Simulation summary

HSE06 (partly with r²SCAN force constants) + T-matrix gives Ce on Al's site in wurtzite AlN [P63mc] (neutral, 1 unpaired electron) (remark: not checked against measurements; leaves out scattering by the defect's spin or reorientation) a f_res,min from the phonon scattering phase shifts, sharp or broad resonance of 2.9 THz.

r²SCAN + T-matrix predicts that Sc on C's site in C [Fd-3m] (charge +1) (remark: not checked against measurements; rough, as its electronic state depends on the k-points) has a f_res,min from the phonon scattering phase shifts, sharp or broad resonance of 3.9 THz.

PBEsol (partly with r²SCAN force constants) + T-matrix predicts that Mn on Si's site in 4H-SiC [P63mc] (4H polytype, quasi-cubic (k) Si site, charge -1, 4 unpaired electrons) (remark: not checked against measurements; the defect's scattering is probably a little low; a charged defect's resonance can depend on the cell's size; leaves out scattering by the defect's spin or reorientation; rough, as its electronic state depends on the k-points; rough, as an atom is too loosely held to be harmonic; sensitive to a small gap between the defect's levels) has a f_res,min from the phonon scattering phase shifts, sharp or broad resonance of 0.56 THz.

PBEsol (partly with r²SCAN force constants) + T-matrix predicts that interstitial O in zinc-blende InP [F-43m] (neutral) (remark: not checked against measurements; rough, as an atom is too loosely held to be harmonic) has a f_res,min from the phonon scattering phase shifts, sharp or broad resonance of 0.88 THz.

r²SCAN + T-matrix gives the point defect Zr_Mg in magnesium oxide (charge +1, 1 unpaired electron) (remark: not checked against measurements; the defect's scattering is probably a little low; a charged defect's resonance can depend on the cell's size; leaves out scattering by the defect's spin or reorientation) a f_res,min from the phonon scattering phase shifts, sharp or broad resonance of 5.2 THz.

PBEsol (partly with r²SCAN force constants) + T-matrix predicts that the point defect As_i in cubic boron nitride (charge +3) (remark: not checked against measurements; the defect's scattering is probably a little low; a charged defect's resonance can depend on the cell's size) has a f_res,min from the phonon scattering phase shifts, sharp or broad resonance of 7.7 THz.

r²SCAN + T-matrix gives Au on Ge's site in zinc-blende GeSi [F-43m] (ordered model, charge -1) (remark: not checked against measurements; rough, as its electronic state depends on the k-points; the real, disordered material conducts heat much less well; sensitive to a small gap between the defect's levels) a f_res,min from the phonon scattering phase shifts, sharp or broad resonance of 1.6 THz.

r²SCAN + T-matrix predicts that the point defect Te_Ge in germanium (charge +1, 1 unpaired electron) (remark: not checked against measurements; leaves out scattering by the defect's spin or reorientation; sensitive to a small gap between the defect's levels) has a f_res,min from the phonon scattering phase shifts, sharp or broad resonance of 4.8 THz.

r²SCAN + T-matrix gives the point defect P_N in indium nitride (neutral) (remark: not checked against measurements) a f_res,min from the phonon scattering phase shifts, sharp or broad resonance of 2.3 THz.

r²SCAN + T-matrix gives Mg on Si's site in β-Si3N4 [P63/m] (charge -2) (remark: not checked against measurements; the defect's scattering is probably a little low; a charged defect's resonance can depend on the cell's size; this method makes the pure crystal's conductivity far too high) a f_res,min from the phonon scattering phase shifts, sharp or broad resonance of 6.7 THz.

r²SCAN + T-matrix predicts that As on Zn's site in ZnInGaO4 [R3m] (ordered model, charge +3) (remark: not checked against measurements; the defect's scattering is probably a little low; a charged defect's resonance can depend on the cell's size; the real, disordered material conducts heat much less well) has a f_res,min from the phonon scattering phase shifts, sharp or broad resonance of 2.2 THz.

PBEsol (partly with r²SCAN force constants) + T-matrix predicts that C on O's site in monoclinic ZrO2 [P21/c] (threefold O site, charge -2) (remark: not checked against measurements; the defect's scattering is probably a little low; a charged defect's resonance can depend on the cell's size; the host's anharmonic force constants fit less well than usual) has a f_res,min from the phonon scattering phase shifts, sharp or broad resonance of 9.5 THz.